## interstitial H near the interface of SiO2 on relaxed Si0.25Ge0.75(001), 2.8 Å into the amorphous SiO2 from interface 2, bonded to 1 Ge at charge +1, bonded to 1 H at charge -1
r2SCAN results
remark: one site in one model; the defect moves or rebonds away from this site; the same calculation in HSE06 missed its lab check
transition level above valence band of Si0.25Ge0.75 (0/-1): 0.07 eV

## interstitial hydrogen near the interface between HfO₂ and Si(001), a-HfO₂, 0.6 Å from interface 2 (bottom Si(001) face against HfO₂), 1 O neighbours for q = +1, 1 Si neighbours for q = -1
TASK results
remark: one site in one model; the same calculation in HSE06 missed its lab check
transition level above valence band of Si (+1/-1): 0.45 eV

## polar orthorhombic (Pca21) ZrO2, (011) film at +2% biaxial strain, uniform polarization reversal with oxygen crossing the cation planes, through Pbcm
r2SCAN results
remark: not checked against measurements
switching barrier: 145.6 meV per formula unit
spontaneous polarization (half the charge switched along c): 72.2 μC/cm²

## silicon vacancy close to the Si(001)/Si₄O₅N₂ interface, Si side of interface 1, 2.1 Å in, site bound to 4 Si
r2SCAN results
remark: one site in one model; a nearby site is lower; a lower state of another sort isn't counted; a broken-symmetry spin state; the same calculation in HSE06 missed its lab check
transition level above valence band of Si (0/-1): 0.59 eV

## α-quartz SiO2 (P3221), S on O's site next to Zr on Si's site, charge +3, spin 1/2, about C1 symmetry, nucleus: Si with 3 O at 1.59 Å and 1 S at 2.34 Å, 2.34 Å from the atom with the most spin
DD-PBE0 on HSE06 geometries results
net spin on the atom (in its Voronoi cell): -0.002 electrons

## wurtzite GaN with In on 8.33% of the cation sites, (0001) film at -2% biaxial strain, one quasi-random Ga44In4N48 cell, uniform polarization reversal through the layered hexagonal structure
r2SCAN results
remark: the same calculation in r2SCAN+rVV10 missed its lab check; real films switch at far lower fields
intrinsic coercive field from the path's steepest slope (forward): 55.4 MV/cm
intrinsic coercive field from the path's steepest slope (backward): 51.9 MV/cm

## O_i near the a-HfO₂/a-In₃GaZn₂O₈ interface, 4.3 Å into the amorphous In3GaZn2O8 from interface 2, bonded to 1 In + 2 O at charge +2, bonded to 3 In + 1 Zn at charge -2, Fermi level at the VBM of amorphous In3GaZn2O8, against O2 molecules
HISS results
remark: one site in one model; its depth differs with its charge; not checked against measurements
formation energy (charge +1): 0.34 eV

## TaH₂(CH₃O)₃···AlH₂(CH₃O) product complex formed by gas-phase ligand exchange between TaH(CH₃O)₄ and AlH₃, multiplicity: singlet
ωB97X-D3(BJ) results
entropy at 298 K and 1 bar relative to the separated reactants: -165.9 J/(mol K)
O-Al distance (additional bond between the two reactants): 1.83 Å
O-Al Mayer bond order (additional bond between the two reactants): 0.65
total Hirshfeld charge on the first reactant's atoms: 0.12 e